Computed values

crystal & case & functional & remark & energy relative to 0.5 perovskite SrTiO3 + 0.5 perovskite SrZrO3 [meV per formula unit] \\
\hline
SrTiO$_3$–SrZrO$_3$ perovskite superlattice with (001) orientation & alternating 2 and 2 cation planes, zero stress & r2SCAN+rVV10 & not checked against measurements & 65.9 \\